adsorbed OH on bare Cu(100), adsorbed without dissociation, 0.99/nm² by r2SCAN+rVV10 → shortest O-Cu bond length between adsorbate and surface 2.14 Å, largest Δd(O-H) on adsorption -0.006 Å